CoMnGaSe4 [P4122] was studied in r²SCAN, where its first-neighbor distance r(Co–Se) equals 2.41 angstrom, its first-neighbor distance r(Ga–Se) equals 2.45 angstrom and its first-neighbor distance r(Mn–Se) equals 2.60 angstrom. HfTi3Pd2 [P4mm] was studied in r²SCAN, where its first-neighbor distance r(Ti–Pd) equals 2.72 angstrom and its first-neighbor distance r(Hf–Pd) equals 2.88 angstrom. Within r²SCAN, Na4Np3TcN8 [R-3m] is found to have a first-neighbor distance r(Tc–N) of 2.18 angstrom, a first-neighbor distance r(Np–N) of 2.21 angstrom and a first-neighbor distance r(Na–N) of 2.60 angstrom. K2Co3S4 [Fddd] was studied in r²SCAN, where its first-neighbor distance r(Co–S) equals 2.19 angstrom and its first-neighbor distance r(K–S) equals 3.30 angstrom. Ac$_2$Au$_3$Al$_4$Sn [P-4m2] was studied in r²SCAN, where its first-neighbor distance r(Au–Al) equals 2.54 angstrom, its first-neighbor distance r(Al–Sn) equals 2.75 angstrom and its first-neighbor distance r(Ac–Al) equals 3.45 angstrom. Within r²SCAN+rVV10, C$_{14}$H$_{11}$O$_4$Rb [C2/c] is found to have a first-neighbor distance r(H–C) of 1.08 angstrom, a first-neighbor distance r(H–O) of 1.21 angstrom, a first-neighbor distance r(C–O) of 1.24 angstrom, a minimum C–C interatomic distance of 1.39 angstrom and a first-neighbor distance r(Rb–O) of 2.88 angstrom. Within r²SCAN, CaLaC4 [C2/m] is found to have a minimum C–C interatomic distance of 1.27 angstrom, a first-neighbor distance r(Ca–C) of 2.54 angstrom and a first-neighbor distance r(La–C) of 2.66 angstrom. Within r²SCAN, La$_3$Y$_2$Sn$_3$ [P6$_3$/mcm] is found to have a first-neighbor distance r(La–Sn) of 3.23 angstrom and a first-neighbor distance r(Y–Sn) of 3.35 angstrom. Within r²SCAN+rVV10, Y4SnSb3 [Pm-3m] is found to have a first-neighbor distance r(Y–Sb) of 3.09 angstrom and a first-neighbor distance r(Y–Sn) of 3.09 angstrom. Within r²SCAN, LaRh$_4$As$_3$ [P4/mmm] is found to have a first-neighbor distance r(Rh–As) of 2.43 angstrom and a first-neighbor distance r(La–As) of 3.26 angstrom. Within r²SCAN, La$_2$PdO$_5$ [I4/m] is found to have a first-neighbor distance r(Pd–O) of 1.94 angstrom and a first-neighbor distance r(La–O) of 2.41 angstrom. SrGaMoO$_5$ [C2/c] was studied in r²SCAN+U, where its first-neighbor distance r(Ga–O) equals 1.83 angstrom, its first-neighbor distance r(Mo–O) equals 1.93 angstrom and its first-neighbor distance r(Sr–O) equals 2.48 angstrom. Tl2PbThS4 [P2/m] was studied in r²SCAN+rVV10, where its first-neighbor distance r(Th–S) equals 2.75 angstrom, its first-neighbor distance r(Pb–S) equals 2.95 angstrom and its first-neighbor distance r(Tl–S) equals 3.15 angstrom. Within r²SCAN+rVV10, C$_{10}$H$_{14}$CoN$_8$O$_2$ [P-1] is found to have a first-neighbor distance r(C–H) of 1.09 angstrom, a first-neighbor distance r(C–N) of 1.17 angstrom, a first-neighbor distance r(C–O) of 1.25 angstrom and a first-neighbor distance r(Co–N) of 2.05 angstrom. KNaHfTe3 [C2/m] was studied in r²SCAN+rVV10, where its first-neighbor distance r(Hf–Te) equals 2.90 angstrom, its first-neighbor distance r(Na–Te) equals 3.13 angstrom and its first-neighbor distance r(K–Te) equals 3.37 angstrom. α-CeAl$_3$ [P6$_3$/mmc] was studied in r²SCAN, where its minimum Al–Al interatomic distance equals 2.75 angstrom and its first-neighbor distance r(Ce–Al) equals 3.17 angstrom. Within r²SCAN+rVV10, GaSnPo [R-3m] is found to have a first-neighbor distance r(Ga–Sn) of 2.61 angstrom and a first-neighbor distance r(Ga–Po) of 2.82 angstrom. La2Mg6Ag3 [P-62m] was studied in r²SCAN, where its first-neighbor distance r(Mg–Ag) equals 2.69 angstrom and its first-neighbor distance r(La–Ag) equals 3.42 angstrom. Within r²SCAN, GdTa$_4$O$_{12}$ [Pm] is found to have a first-neighbor distance r(Ta–O) of 1.88 angstrom and a first-neighbor distance r(Gd–O) of 2.33 angstrom. Cs$_2$KCa$_2$Cl$_7$ [I4/mmm] was studied in r²SCAN+rVV10, where its first-neighbor distance r(Ca–Cl) equals 2.67 angstrom, its first-neighbor distance r(Cs–Cl) equals 3.41 angstrom and its first-neighbor distance r(K–Cl) equals 3.68 angstrom. Within r²SCAN, SrPd$_4$As$_2$ [Cmmm] is found to have a first-neighbor distance r(Pd–As) of 2.46 angstrom and a first-neighbor distance r(Sr–Pd) of 3.28 angstrom. Ti6AlAs2 [P-62m] was studied in r²SCAN, where its first-neighbor distance r(Ti–Al) equals 2.52 angstrom and its first-neighbor distance r(Ti–As) equals 2.59 angstrom. Ba$_2$Pt$_8$Ge [Amm2] was studied in r²SCAN, where its first-neighbor distance r(Pt–Ge) equals 2.40 angstrom, its minimum Pt–Pt interatomic distance equals 2.67 angstrom and its first-neighbor distance r(Ba–Pt) equals 3.16 angstrom. LaCuZn4 [P-6m2] was studied in r²SCAN, where its first-neighbor distance r(Cu–Zn) equals 2.60 angstrom, its minimum Zn–Zn interatomic distance equals 2.63 angstrom and its first-neighbor distance r(La–Cu) equals 3.08 angstrom. RaPuF$_6$ [R-3m] was studied in r²SCAN, where its first-neighbor distance r(Pu–F) equals 2.16 angstrom and its first-neighbor distance r(Ra–F) equals 2.68 angstrom. Within r²SCAN, Cu$_3$Cr$_9$Se$_{16}$ [R3m] is found to have a first-neighbor distance r(Cu–Se) of 2.38 angstrom and a first-neighbor distance r(Cr–Se) of 2.42 angstrom. HgPaF6 [Fm-3m] was studied in r²SCAN, where its first-neighbor distance r(Pa–F) equals 2.10 angstrom and its first-neighbor distance r(Hg–F) equals 2.63 angstrom. Within r²SCAN, NbMnNi$_6$ [P4/mmm] is found to have a first-neighbor distance r(Mn–Ni) of 2.53 angstrom, a minimum Ni–Ni interatomic distance of 2.53 angstrom and a first-neighbor distance r(Nb–Ni) of 2.55 angstrom. Within r²SCAN+rVV10, Sr$_2$CaIn$_2$Sb$_4$ [C2/m] is found to have a first-neighbor distance r(In–Sb) of 2.80 angstrom, a first-neighbor distance r(Ca–Sb) of 3.22 angstrom and a first-neighbor distance r(Sr–Sb) of 3.40 angstrom. C$_{15}$H$_{11}$ClO$_2$ [P2$_1$] was studied in r²SCAN+rVV10, where its first-neighbor distance r(C–H) equals 1.08 angstrom, its first-neighbor distance r(C–O) equals 1.21 angstrom, its minimum C–C interatomic distance equals 1.39 angstrom and its first-neighbor distance r(C–Cl) equals 1.74 angstrom. LiPaCS [R-3m] was studied in r²SCAN, where its first-neighbor distance r(Pa–C) equals 2.33 angstrom and its first-neighbor distance r(Li–S) equals 2.40 angstrom. Within r²SCAN, CsHgCdF$_6$ [C2/m] is found to have a first-neighbor distance r(Hg–F) of 2.04 angstrom, a first-neighbor distance r(Cd–F) of 2.13 angstrom and a first-neighbor distance r(Cs–F) of 2.99 angstrom.